DFT results

intermetallic NiPd₂Zn (P4/mmm, #123) by r2SCAN+DMFT at 600 K with a fixed double counting -> spectral weight on magnetic ions normalised to the total at the poorer edge of the DMFT energy gap, assigned 0 if there is no gap or a broad band sets it 0.00 %
Ta₂O₂N (P3̄, #147) by DFT-r2SCAN -> atomic volume 11.6 Å3/atom
LuMn₄Si₃N (Cmcm, #63) by DFT-r2SCAN -> ΔEf -0.58 eV/atom
Bi₂WO₇ (bismuth tungsten oxide) (Cm, #8) by r2SCAN+rVV10 -> maximum local magnetic moment 0.58 μB, saturation magnetization 0.00 T, energy by which FM order is favored over the best competing order -2 meV per magnetic atom
Mg₃O₂(TeO₃) (P1̄, #2), without spin polarization by r2SCAN+U+rVV10 -> ΔEf -2.40 eV/atom
CoAuO₂ (cobalt gold oxide) (R3̄m, #166), (011̄2) surface, without spin polarization by DFT-r2SCAN -> ionisation energy 4.87 eV
HfMo3O6 (C2) by DFT-r2SCAN -> maximum local magnetic moment 1.07 μB, saturation magnetization 0.00 T, magnitude of the spin polarization at the Fermi level 0.00 %, energy by which FM order is favored over the best competing order -18 meV per magnetic atom
YBiCo₂Se₅ (yttrium bismuth cobalt selenide) (P2₁/m, #11) by r2SCAN+rVV10 -> ΔEf -0.78 eV/atom
LiSiBO₄ (I4̄, #82) by DFT-r2SCAN -> theoretical direct band gap 7.84 eV
Fr₂NaInCl₆ (francium sodium indium chloride) (Fm3̄m, #225), compare: mixture by RPBE against the same mixture relaxed again -> RPBE energy relative to the mixture of competing phases 4 meV per atom
FeNiB (Fmmm), double counting: fixed, bands: r2scan, kelvin: 600 by r2SCAN+DMFT at 600 K with a fixed double counting, paramagnetic -> DMFT spectral gap in the paramagnetic state 0.0 eV, largest screened local moment along one axis from paramagnetic DMFT 1.09 μB, highest DMFT-calculated instantaneous local moment along the quantization axis 2.01 μB
Cd4Sb2O9 (P-3c1) by DFT-r2SCAN -> bulk modulus B 144 GPa